crystal, space group, theory, result
K4FeSe4, P4_2/nmc, r²SCAN+rVV10, Fe atomic magnetic moment μ(Fe) 3.21 μ_B; Se atomic magnetic moment μ(Se) 0.05 μ_B
ScPaMoO6, P-31c, DFT (r2SCAN), Sc atomic magnetic moment μ(Sc) 0.04 μ_B; Pa atomic magnetic moment μ(Pa) 0.12 μ_B; Mo atomic magnetic moment μ(Mo) 0.97 μ_B
BaEuMgSb2, Cmc2_1, r²SCAN+rVV10, Eu atomic magnetic moment μ(Eu) 6.88 μ_B
MnIrO4, Pnc2, r²SCAN+U, Mn atomic magnetic moment μ(Mn) 2.91 μ_B; Ir atomic magnetic moment μ(Ir) -0.49 μ_B